First-principles data

Within RPBE//rev-vdW-DF2, MoOBr₃(a) → MoOBr₂(a) + Br(a) on the Mo(110) surface with a preadsorbed carbon density of 8.9 atoms/nm² (lateral cell area: 1.12 nm²) (remark: the surface itself rearranges; an adsorbed state may be short-lived; the layer has a lower arrangement that the search missed; may include a further rebuilding of the surface) is found to have a transition-state energy relative to the adsorbed reactant of 0.00 eV.

Within RPBE//rev-vdW-DF2, the decomposition of surface-bound CCHCH₂CO to surface-bound CCHCHCO and hydrogen adatom on Ru(0001) is found to have a transition-state energy relative to the adsorbed reactant of 0.39 eV.

Within optB88-vdW//rev-vdW-DF2, the reaction Rh(acac)(CO)2* → Rh(acac)(CO)* + CO* on Rh(111) (acac: acetylacetonate) (remark: the same calculation in rev-vdW-DF2 missed its lab check) is found to have a transition-state energy relative to the adsorbed reactant of 0.25 eV and an E_a,app (from the gas-phase reactant) of -3.02 eV.